Calculated properties

Task: estimate the DFT (LDA) result for LaSTe3Tl2Y [No. 6].
Answer: harmonic average of the effective mass of holes over crystal directions 0.334 m₀

Q: What does SevenNet-0+D3(BJ) (machine-learned potential) give for CaClF [No. 166]?
A: The ω_max(Γ) of the simulation cell is 314.4 cm-1.